Calculated properties

TlRbLi2TeSe (P4mm, #99), 1/1 SL by DFT (PBEsol) => electron band mass 0.48 m₀
Ca2LaScCu2Se6 (P-1), 2 + 2 superlattice by SG4 (remark: doubtful) => electron band mass 0.62 m₀
Hg2Mg4S2Te3Se (Cm, #8) by TASK => electron band mass 0.17 m₀
HgCdSe2 (I-42d, #122) by MGGAC => electron band mass 0.09 m₀
RbAlAs (C2/m, #12) by HSE06 hybrid DFT => electron band mass 0.38 m₀
Sc2SeSF2 (P2_1/m, #11), 2/2 SL by DFT (PBEsol) => electron band mass 0.46 m₀
Sr2LiCuP2 (Pmm2), 1 + 1 superlattice by HSE12 => electron band mass 0.62 m₀
In2NbVO8 (Amm2, #38), 1/1 SL by DFT (PBEsol) (remark: doubtful) => electron band mass 2.43 m₀
3R-copper aluminum oxide by DFT (PBEsol) => electron band mass 0.69 m₀
Ga2Al2PAs3 (Pmm2, #25) by HSE06 hybrid DFT (remark: doubtful) => electron band mass 0.33 m₀
Ag2ScAlO4 (P2/m, #10), 1/1 SL by r2SCAN meta-GGA => electron band mass 0.54 m₀
SnPbMg2Se2Te2 (P3m1), 2 + 2 superlattice by DFT (PBEsol) => electron band mass 0.33 m₀
SnSiO4 (I-4m2) by HSE06 hybrid DFT => electron band mass 0.33 m₀
Mg2Hg4S4TeSe (Cm, #8) by HSE06 hybrid DFT => electron band mass 0.12 m₀
Ag2InGaO4 (P2/m), 1 + 1 superlattice by DFT-LDA => electron band mass 0.30 m₀
RbKCu2C4 (P-4m2, #115), 1/1 SL by MS-PBEl => electron band mass 0.47 m₀
Cs2Au2TeSe (Amm2, #38), 1/1 SL by HSE06 hybrid DFT => electron band mass 0.42 m₀
La2SeSF2 (P4mm, #99), 1/1 SL by DFT (PBEsol) => electron band mass 0.43 m₀
Y2C3N6 (C2/m, #12) by r2SCAN meta-GGA => electron band mass 0.80 m₀
IrSnS (P2_1/c, #14) by DFT (PBEsol) => electron band mass 1.66 m₀
BaLiCuO2 (Imma, #74), 1/1 SL by PBEsol+D3 => electron band mass 0.48 m₀
CsRbMg2Sb2 (P4mm, #99) by DFT (PBEsol) => electron band mass 0.28 m₀
ZrSnSe2S2 (C2, #5), 1/1 SL by DFT (PBEsol) => electron band mass 0.68 m₀
HfTiS4 (P-3m1), 1 + 1 superlattice by r2SCAN+D3(BJ) => electron band mass 0.84 m₀
CuSiAsS (R3m, #160) by r2SCAN meta-GGA => electron band mass 0.25 m₀
RbBrF (I4/mmm, #139) by r2SCAN meta-GGA => electron band mass 1.26 m₀
BeHgSiGeAs4 (P2, #3), 2/2 SL by EV93 => electron band mass 0.25 m₀
Rb2CuAuC4 (P4/mmm, #123), 1/1 SL by r2SCAN meta-GGA => electron band mass 0.44 m₀
Sn2Ge2SeSTe2 (Pm, #6), 1/1 SL by r2SCAN meta-GGA (remark: doubtful) => electron band mass 0.28 m₀
NaCuBrI (P3m1, #156) by r2SCAN meta-GGA => electron band mass 0.25 m₀
BiSbNb2O8 (Cm), 1 + 1 superlattice by DFT (PBEsol) => electron band mass 1.04 m₀
Ca2CdZnSe4 (Pmm2, #25) by SOGGA => electron band mass 0.19 m₀